Simulation summary

cubic lead hafnate [Pm-3m], started as Pm-3m
functional: GGA-PBEsol
heat of formation: -2.6 eV/atom

orthorhombic ZrSi3C2Ge2 [Cmm2]
functional: r2SCAN meta-GGA
heat of formation: 0.1 eV/atom

hexagonal Ag6SbBi [P-6m2]
functional: PET-MAD-S 1.6 (machine-learned potential)
heat of formation: 0.2 eV/atom

tetragonal Sr2RuSnO6 [I4/m]
functional: vdW-DF-C09
remark: not the ground state; doubtful: it includes the strain energy of another functional's geometry
heat of formation: -2.3 eV/atom

tetragonal Sn2ZrHfO6 [P4/mmm]
functional: GGA-PBEsol
remark: doubtful: it includes the strain energy of another functional's geometry
heat of formation: -2.5 eV/atom

orthorhombic AlB2As3 [Amm2]
functional: PBE+D3(BJ)
heat of formation: 0.6 eV/atom

tetragonal RhPtAl2 [P4/mmm]
functional: GGA-PBE
remark: doubtful: it includes the strain energy of another functional's geometry
heat of formation: -1.0 eV/atom

trigonal ZrMoN2 [P-3m1]
functional: DFT-LDA
remark: doubtful
heat of formation: -1.3 eV/atom

trigonal GeSi5C6 [P3m1]
functional: PET-OMat-S (machine-learned potential)
heat of formation: -0.1 eV/atom

monoclinic CoAgCu2 [C2/m]
functional: MACE-MPA-0 (machine-learned potential)
heat of formation: 0.3 eV/atom

ScSbTe3 [C2]
functional: DFT-LDA
heat of formation: -0.5 eV/atom

orthorhombic RhPtO4 [Pmmm]
functional: SevenNet-0 (machine-learned potential)
heat of formation: -0.6 eV/atom